{"compound": "AlMnV", "space_group": "P4/nmm", "method": "r2SCAN meta-GGA", "real part of the dielectric function at 633 nm": 10, "imaginary permittivity ε″ at 633 nm": 25}
{"compound": "SnBa4P", "space_group": "P4/mmm", "method": "r2SCAN meta-GGA", "real part of the dielectric function at 633 nm": 7.8, "imaginary permittivity ε″ at 633 nm": 7.1}
{"compound": "LaMg2Au4In", "space_group": "R-3m", "method": "r2SCAN meta-GGA", "real part of the dielectric function at 633 nm": -7.0, "imaginary permittivity ε″ at 633 nm": 24}
{"compound": "Ca3Rh", "space_group": "P63/m", "method": "r2SCAN meta-GGA", "real part of the dielectric function at 633 nm": -3.5, "imaginary permittivity ε″ at 633 nm": 9.8}
{"compound": "ScSi (scandium monosilicide)", "space_group": "Pnma", "method": "r2SCAN meta-GGA", "real part of the dielectric function at 633 nm": 5.7, "imaginary permittivity ε″ at 633 nm": 16}
{"compound": "Ag6Au2Zn", "space_group": "C2/m", "method": "r2SCAN meta-GGA", "real part of the dielectric function at 633 nm": -17, "imaginary permittivity ε″ at 633 nm": 4.9}
{"compound": "Zn16Cu7Sc6", "space_group": "Fm-3m", "method": "r2SCAN meta-GGA", "real part of the dielectric function at 633 nm": -6.5, "imaginary permittivity ε″ at 633 nm": 15}
{"compound": "YThPd6", "space_group": "P4/mmm", "method": "r2SCAN meta-GGA", "real part of the dielectric function at 633 nm": 24, "imaginary permittivity ε″ at 633 nm": 24}
{"compound": "RuV2Ti", "space_group": "Immm", "method": "r2SCAN meta-GGA", "real part of the dielectric function at 633 nm": 9.1, "imaginary permittivity ε″ at 633 nm": 33}
{"compound": "EuAuIn", "space_group": "Pnma", "method": "r2SCAN meta-GGA", "real part of the dielectric function at 633 nm": -4.4, "imaginary permittivity ε″ at 633 nm": 16}
{"compound": "Ga3Zn2Ag", "space_group": "Fddd", "method": "r2SCAN meta-GGA", "real part of the dielectric function at 633 nm": -23, "imaginary permittivity ε″ at 633 nm": 32}
{"compound": "MnCaB4", "space_group": "Cmmm", "method": "r2SCAN meta-GGA", "real part of the dielectric function at 633 nm": 14, "imaginary permittivity ε″ at 633 nm": 20}
{"compound": "Pt3NiLa2Si4", "space_group": "P-4m2", "method": "r2SCAN meta-GGA", "real part of the dielectric function at 633 nm": 0.36, "imaginary permittivity ε″ at 633 nm": 12}
{"compound": "rhombohedral silver antimony ditelluride", "method": "r²SCAN+rVV10", "real part of the dielectric function at 633 nm": 17, "imaginary permittivity ε″ at 633 nm": 76}
{"compound": "Mg2NiPd", "space_group": "Fm-3m", "method": "r2SCAN meta-GGA", "real part of the dielectric function at 633 nm": -8.4, "imaginary permittivity ε″ at 633 nm": 14}
{"compound": "W2Y5C7", "space_group": "Cmmm", "method": "r2SCAN meta-GGA", "real part of the dielectric function at 633 nm": 8.0, "imaginary permittivity ε″ at 633 nm": 12}
{"compound": "PdMnAs", "space_group": "P-62m", "method": "r2SCAN meta-GGA", "real part of the dielectric function at 633 nm": 0.03, "imaginary permittivity ε″ at 633 nm": 17}
{"compound": "NiLa2B10", "space_group": "Pbam", "method": "r2SCAN meta-GGA", "real part of the dielectric function at 633 nm": 2.4, "imaginary permittivity ε″ at 633 nm": 13}
{"compound": "Bi2InMg2", "space_group": "P21/m", "method": "r²SCAN+rVV10", "real part of the dielectric function at 633 nm": 8.7, "imaginary permittivity ε″ at 633 nm": 27}
{"compound": "MnNbP", "space_group": "P-62m", "method": "r2SCAN meta-GGA", "real part of the dielectric function at 633 nm": 1.7, "imaginary permittivity ε″ at 633 nm": 26}
{"compound": "Cu2MgBa", "space_group": "R-3m", "method": "r2SCAN meta-GGA", "real part of the dielectric function at 633 nm": -10, "imaginary permittivity ε″ at 633 nm": 8.2}
{"compound": "DyNiGa", "space_group": "Pnma", "method": "r2SCAN meta-GGA", "real part of the dielectric function at 633 nm": -1.9, "imaginary permittivity ε″ at 633 nm": 19}
{"compound": "Cd2Gd", "space_group": "P6/mmm", "method": "r2SCAN meta-GGA", "real part of the dielectric function at 633 nm": -6.9, "imaginary permittivity ε″ at 633 nm": 16}
{"compound": "Zn2Au4Sr2Ba3", "space_group": "P-3m1", "method": "r²SCAN+rVV10", "real part of the dielectric function at 633 nm": -10, "imaginary permittivity ε″ at 633 nm": 9.0}